## BaCaSn intermetallic (#62)
DFT (r2SCAN) results
Ca–Sn nearest-neighbor distance: 3.25 Å
Ba–Sn nearest-neighbor distance: 3.61 Å

## Ta$_3$VC$_2$As$_2$ (#156)
DFT (r2SCAN) results
V–C nearest-neighbor distance: 2.13 Å
Ta–C nearest-neighbor distance: 2.20 Å
V–As nearest-neighbor distance: 2.56 Å
Ta–As nearest-neighbor distance: 2.65 Å